Simulation summary

Q: What does GGA-PBE give for MgZn2Se3 (P3m1, trigonal)?
A: The compression modulus is 52 GPa.